DFT results

## (1 1 0)-oriented ordered MgS$_{0.5}$Se$_{0.5}$ surface (space group P4/mmm, no. 123), 13.3 Å slab
r²SCAN results
valence band maximum below the vacuum level: 5.7 eV

## Ta$_{2}$N (space group P-31m, no. 162)
GGA-PBEsol results
average volume per atom: 13 Å^3/atom

## In2GaTe2Se (space group P3m1), neutral In vacancy (next to 6 Te), 24-atom cell
GGA-PBEsol results
DOS within ~0.4 eV of E$_{F}$: 0.380 states/eV per atom

## PbSnSe2 (space group P1), Au substituting for Pb (site 1 of 3), 1 in 6
PET-OMAD-S (machine-learned potential) results
substitution energy E$_{sub}$: 1.4 eV